First-principles data

TiZn$_3$, (0001) surface slab, thickness ~8 Å, Cd replacing the outermost Zn atoms / DFT (r2SCAN) / magnetic moment 0.24 Bohr magnetons per atom
Ga3AlP4 (space group I212121), neutral P vacancy (next to 4 Ga), 32-atom cell, from the pure elements / DFT-PBEsol / defect formation enthalpy ΔH$_f$ 3.40 eV
CaMnCl4 (space group P2/m) / BEEF-vdW / calculated band gap 2.26 eV
TiSnS$_4$(110) surface (space group Imma, #74), 10.0 Å thin film / DFT (LDA) / specific surface energy 0.45 J/m²
Ti$_2$NbRh$_3$ (space group P4/mmm, #123), neutral Rh antisite on the Ti site (Rh$_{\mathrm{Ti}}$), 24-atom simulation cell, with respect to the elemental phases / DFT-PBEsol (remark: doubtful) / defect formation enthalpy ΔH$_f$ 0.98 eV
LiScPdSn (space group F-43m), (110) surface, 4.6 Å film / HISS+SOC (remark: doubtful: it includes the strain energy of another functional's geometry) / specific surface energy 1.14 J/m²
Sn$_2$Si$_4$CGe$_5$ (space group R3, #146), neutral Si vacancy (V$_{\mathrm{Si}}$) (next to 4 Ge), supercell of 24 atoms / DFT (r2SCAN) / average outward relaxation of the first-neighbor shell around the defect -0.409 Å / largest displacement magnitude among host-lattice atoms 0.515 Å
Sc2NbSi2 (space group P4/mbm), (101) surface, 13.0 Å film / optPBE-vdW (remark: doubtful: it includes the strain energy of another functional's geometry) / specific surface energy 2.01 J/m²
Ta2W2MoRu5 (space group P2/m), neutral Ru vacancy (next to 2 Mo, 5 Ru, 2 Ta and 4 W), 30-atom cell / DFT-PBEsol / near-Fermi-level density of states (DOS, window half-width ≈ 0.4 eV) 0.659 states/eV per atom
Hf$_2$Co$_3$Al (space group P6$_3$/mmc, #194) / DFT (r2SCAN) / E$_f$ -0.38 eV per atom
LaH$_2$I (space group R$\bar{3}$m, #166) / SevenNet-0+D3(BJ) (machine-learned potential) (remark: without LO-TO splitting) / top zone-centre optical mode 965 cm^-1
TaIr3 (space group R-3m), (0001) surface, 11.1 Å film / rev-vdW-DF2 (remark: doubtful: it includes the strain energy of another functional's geometry) / specific surface energy 2.99 J/m²
In$_3$Se$_2$(10$\bar{1}$1) surface (space group R$\bar{3}$m, #166), 10.5 Å thin film / PET-OMAD-S (machine-learned potential) / specific surface energy 0.49 J/m²
In$_2$Ga$_6$AsPBi$_6$ (space group Imm2, #44) / PET-OMat-S (machine-learned potential) / Hill-averaged shear modulus G$_H$ 19.33 GPa / E$_{Hill}$ 49.44 GPa / frequency of the highest optical mode at Γ in the computed cell 273.5 cm^-1 / energy of mixing ΔE$_{mix}$ (reference states: InGa$_3$AsBi$_3$ and InGa$_3$PBi$_3$, both in space group Amm2) 0.109 meV/atom / ν$_{VRH}$ 0.279 / polycrystalline longitudinal sound velocity 3.120 km s⁻¹
Sr6Pt2Au (space group P-31m), (10-11) surface, 9.5 Å film / DFT (r2SCAN) / nearest-neighbor distance averaged over all atoms 2.975 Å / extent of the slab's atomic coordinates along the surface normal 8.404 Å / minimum atomic pair distance r$_{min}$ 2.920 Å
NbNiGe(100) surface (space group Pnma, #62), 9.4 Å thin film / optB86b-vdW (remark: doubtful: it includes the strain energy of another functional's geometry) / specific surface energy 2.80 J/m²
ScPtNiGa(10$\bar{1}$0) surface (space group P6$_3$mc, #186), 3.6 Å thin film / r²SCAN+rVV10 (remark: doubtful: it includes the strain energy of another functional's geometry) / specific surface energy 2.29 J/m²
BaMg5Ga2 (space group Immm), (100) surface, 11.2 Å film / r²SCAN+SOC / specific surface energy 0.84 J/m²
HfZrAg(100) surface (space group I4mm, #107), 4.8 Å thin film / hybrid DFT (HSE06) / near-Fermi-level density of states (DOS, window half-width ≈ 0.2 eV) 0.735 states/eV per atom
VB$_2$F$_8$ (space group C2/m, #12), neutral Li interstitial (Li$_{\mathrm{i}}$), supercell of 33 atoms / vdW-DF-C09 / net spin magnetization integrated over the cell 10 μ_B / highest spin magnetic moment among all atomic sites 3.134 μ_B
ZrCoSi(001) surface (space group Pnma, #62), 17.6 Å thin film / r²SCAN+SOC / near-Fermi-level density of states (DOS, window half-width ≈ 0.2 eV) 0.752 states/eV per atom
Ti$_2$SeS$_5$ (space group Pm, #6) / r²SCAN+D3(BJ) (remark: doubtful) / harmonic mean of the directional hole effective masses 0.899 mₑ
Li$_2$SnS$_3$ (space group C2/c, #15), neutral native S interstitial (S$_{\mathrm{i}}$), supercell of 24 atoms / DFT (r2SCAN) / largest displacement magnitude among host-lattice atoms 0.690 Å
Ir$_6$Al$_2$B(111) surface (space group Fm$\bar{3}$m, #225), 4.5 Å thin film / r²SCAN+rVV10 / work function 5.53 eV